DFT results

## HgZnSi<sub>2</sub>As<sub>4</sub> (space group I-4)
r²SCAN+rVV10 results
lattice thermal conductivity κ<sub>a</sub> at 300 K from r2SCAN BTE calculations: 5.10 W/(m·K)
lattice thermal cond. κ<sub>latt</sub> ∥ b (T = 300 K, r2SCAN, Boltzmann eq.): 5.10 W/(m·K)
κ<sub>ph</sub> ∥ c (300 K, BTE, r2SCAN): 4.02 W/(m·K)
Λ<sub>50</sub> at 300 K (phonon BTE, r2SCAN): 112.5 nm
average lattice thermal conductivity κ<sub>L</sub> at 300 K without isotope scattering (Boltzmann transport equation, r2SCAN): 4.82 W/(m·K)
four-phonon scattering fraction for heat-carrying modes at 300 K from the Boltzmann transport equation with r2SCAN: 17.2 %

## bazirite (barium zirconium trisilicate), (11-20) slab
r2SCAN results
surface energy: 1.45 J m⁻²

## NdScSi (space group I4/mmm)
r²SCAN+rVV10 results
remark: 4f moments left out
magnetic moment per atom: 0.33 Bohr magnetons per atom

## InSn2Te3 (space group P-3m1)
r²SCAN, from the optical spectrum results
free-carrier plasma frequency ω<sub>p</sub>: 3.88 eV